Computed values

formula & functional & remark & result \\
\hline
WSe$_{2}$(0001) [P6$_{3}$/mmc]/Ge(100) [Fd-3m], coincidence cell 2 & r2SCAN+rVV10 & - & work of separation 0.371 J m-2; shortest film–substrate distance 3.02 Å; potential step due to the interface dipole -0.130 eV \\
Im-3m Li(110) on Fddd BaAu2P4(011) & r2SCAN+rVV10 & this method failed a lab check: work of separation & work of separation 1.75 J m-2 \\
NbAu$_{2}$(10-10) [P6/mmm]/Y$_{2}$C(0001) [R-3m] & r2SCAN+rVV10 & - & work of separation 3.58 J m-2; shortest film–substrate distance 2.72 Å; contact potential difference Φ(NbAu$_{2}$) − Φ(Y$_{2}$C) 1.38 eV \\
LaS(100) [Fm-3m]/Nb$_{2}$C(100) [Pnma] & r2SCAN+rVV10 & - & work of separation 2.09 J m-2; shortest film–substrate distance 2.45 Å; contact potential difference Φ(LaS) − Φ(Nb$_{2}$C) -1.51 eV \\
LuMg(100) [Pm-3m]/LaBO$_{3}$(100) [Pnma], coincidence cell 2 & r2SCAN+rVV10 & this method failed a lab check: work of separation & work of separation 1.79 J m-2 \\
TeO$_{3}$(0001) [R-3c]/MgTiO$_{3}$(0001) [R-3] & r2SCAN+rVV10 & - & work of separation 2.48 J m-2; shortest film–substrate distance 1.89 Å; potential step due to the interface dipole 2.66 eV \\
Cr(110) in contact with Ta$_{2}$O$_{5}$(100) & r2SCAN+rVV10 & this method failed a lab check: a work of adhesion's change between two substrates & work of separation 1.95 J m-2; W$_{adh}$ (upper limit 2 × metal surface energy) 1.95 J m-2; Young–Dupré contact angle 112 degrees \\
TaN(11-20) [P-6m2]/AgAlTe$_{2}$(101) [I-42d] & r2SCAN+rVV10 & this method failed a lab check: work of separation & work of separation 1.82 J m-2 \\
PrHg(111) [Pm-3m]/CaGa$_{4}$O$_{7}$(100) [C2/c] & r2SCAN+rVV10 & this method failed a lab check: work of separation & work of separation 2.84 J m-2 \\
Pd$_{3}$Te$_{2}$(010) [Cmcm]/TaN(100) [Fm-3m] & r2SCAN+rVV10 & - & work of separation 1.70 J m-2; shortest film–substrate distance 2.58 Å; contact potential difference Φ(Pd$_{3}$Te$_{2}$) − Φ(TaN) 1.72 eV \\
Pm-3m LaB6(111) on Pm-3m LaMg(111) & r2SCAN+rVV10 & - & work of separation 2.40 J m-2; shortest film–substrate distance 2.51 Å; contact potential difference Φ(LaB$_{6}$) − Φ(LaMg) 0.662 eV \\
RbTbS$_{2}$(0001) [R-3m]/SrTiO$_{3}$(110) [Pm-3m] & r2SCAN+rVV10 & - & work of separation 0.276 J m-2; shortest film–substrate distance 3.02 Å; potential step due to the interface dipole -2.04 eV \\